[r²SCAN] Co4GeB [Pnma], (100) surface: work function = 4.22 eV
[r²SCAN+rVV10] BaPdGa6 [P4/mmm], (211) surface: work function = 3.64 eV
[r²SCAN+rVV10] LaWB4 [Pbam], (010) surface: work function = 3.46 eV
[r²SCAN] Os3AlSi2 [No. 164], (11-20) slab: work function = 5.04 eV
[r²SCAN] LiRhAl2 [No. 166], (10-11) slab: work function = 3.46 eV
[r²SCAN] RhSn [P213], (201) surface: work function = 4.56 eV
[r²SCAN+rVV10] Rh3SbTe2 [No. 194], (10-10) slab: work function = 4.76 eV
[r²SCAN] TiTc2Si [No. 225], (110) slab: work function = 4.53 eV
[PBEsol] TaNiP [No. 62], (013) slab, no spin: work function = 4.43 eV
[r²SCAN+rVV10] Y3RhC4 [Immm], (112) surface: work function = 3.01 eV
[r²SCAN] Mg6AgGa3 [No. 11], (10-2) slab: work function = 3.99 eV
[r²SCAN] Ni2Ga2Ge [P63/mmc], (11-22) surface, no spin: work function = 4.48 eV
[r²SCAN] Sr2CoAlO6 [Fm-3m], (211) surface: work function = 5.72 eV
[r²SCAN] Hf3O [No. 65], (201) slab: work function = 3.68 eV
[r²SCAN] PdCr2O6 [P42/mnm], (101) surface: work function = 6.83 eV
[PBEsol] Ca2Rh6B [No. 225], (110) slab: work function = 3.98 eV